DFT results

[DFT-PBE] Hf3ZrO8 (P-1, No. 2), ordered P-1 structure with 46% unlike-atom pairs (remark: doubtful: it includes the strain energy of another functional's geometry): energy relative to the P1 order with 50% unlike pairs = -0.126 meV/atom